Computed values

At the PW91 level, the WC-type niobium nitride (11-20) surface (10.2 Å film) shows a theoretical band gap of 0.00 eV. In the lab, bulk NbN (δ, cubic, Fm-3m) shows a band gap of 0 eV (a metal, no gap).
At the DFT-HSE06 level, the SnGeSi (001) surface (C2/m) (16.0 Å film, hydrogen-capped) shows an electron affinity of 3.70 eV.
At the SevenNet-0 (machine-learned potential) level, A15 Ta3Au (Pm-3n) shows a bulk modulus of 202 GPa.
According to rVV10, MnNiCl2Br2 (C2/m) has a lowest optical phonon at the zone centre (negative if imaginary) of 85.39 cm⁻¹.
According to DFT-PBE, the Pd2SnGe (100) surface (Pmn2_1) (7.1 Å film) (remark: doubtful: it includes the strain energy of another functional's geometry) has a surface energy of 1.04 J/m².
At the optB88-vdW level, a neutral O vacancy defect (Vac_O) (site 1 of 3) in MgZn4O5 (R-3m) (40-atom cell) shows a theoretical widest gap near the Fermi level of 0.428 eV and a theoretical gap between filled and empty levels of 0.428 eV. In experiments on Zn0.8Mg0.2O (alloy, wurtzite, P63mc), the optical gap is 3.75 eV (film, 300 K, nominal composition, Mg fraction 0.1725 by EDX, Tauc plot of absorption).
At the DFT-PBEsol level, TaSiC2 (P3m1) shows a lattice constant a of 3.215 Å and a lattice constant c of 16.32 Å.
According to DFT-PBE, Sn3SiO8 (Cmmm) has a lattice constant a of 6.607 Å, a lattice constant b of 6.621 Å and a lattice constant c of 6.233 Å.
At the PW91 level, rock salt zirconium carbide (Fm-3m) shows a density of states within about 0.4 eV of the Fermi level of 0.159 states/eV per atom.
At the DFT (LDA) level, a neutral Sb vacancy defect (Vac_Sb) (next to 1 Al and 3 Ga) in GaAlSb2 (R3m) (28-atom cell, from the pure elements) shows a formation energy of 3.25 eV.
According to MACE-MPA-0 (machine-learned potential), Ag replacing Hg (Ag_Hg) (site 1 of 2) in CdHg2Se3 (P3m1) (1 in 8) has a substitution energy of 0.25 eV.
At the DFT (LDA) level, a sheet of NbW3Te2S2Se4 shows a work function of 5.48 eV.
At the PBE0@PBE level, SnGe3Si2N8 (C2) shows a theoretical widest gap near the Fermi level of 4.090 eV and a theoretical gap between filled and empty levels of 4.090 eV.
According to DFT-PBEsol, a neutral Zr-on-Ru antisite defect (Zr_Ru) in CsCl-type ZrRu (32-atom cell, Zr-rich) has a formation energy of 0.98 eV.
According to PET-OMat-S (machine-learned potential), a neutral Se-on-Nb antisite defect (Se_Nb) in a sheet of niobium diselenide (36-atom cell, Se-rich) has a formation energy of 0.93 eV.
According to PET-OMat-S (machine-learned potential), the GeSi2N4 (010) surface (P2_1/m) (5.9 Å film) has a surface energy of 2.33 J/m².
At the DFT (LDA) level, the TaW2Mo (010) surface (Cmm2) (9.0 Å film) (remark: doubtful: it includes the strain energy of another functional's geometry) shows a surface energy of 3.35 J/m².
At the DFT-PBE level, Ti8C5 (R-3m) shows a density of states within about 0.4 eV of the Fermi level of 0.508 states/eV per atom.
At the DFT-PBE level, Bi2FeAlO6 (R3) shows a theoretical band gap of 0.98 eV.
At the DFT-PBEsol level, the AuCuSn2 (11-20) surface (P-6m2) (10.6 Å film) shows a mean distance to the nearest neighbour of 2.603 Å, a distance between the film's outermost nuclei of 8.522 Å and a shortest distance between two atoms of 2.424 Å.
According to DFT-HSE06, a neutral Zn vacancy defect (Vac_Zn) in zinc aluminate spinel (Fd-3m) (28-atom cell) has a theoretical widest gap near the Fermi level of 3.794 eV, a theoretical gap between filled and empty levels of 1.063 eV, a net spin moment of the cell of 2 μB and a largest spin moment on one atom of 0.422 μB.
At the DFT-r2SCAN level, In4AlAs5 (I-4) (remark: doubtful: it includes the strain energy of another functional's geometry) shows a formation energy of -0.44 eV per atom.
At the DFT-PBE level, the ε-Au3In (100) surface (4.7 Å film) (remark: doubtful: it includes the strain energy of another functional's geometry) shows a surface energy of 0.69 J/m².
At the DFT-PBEsol level, TiNbN2 (I4_1/amd) shows a volume of 9.9 Å³ per atom.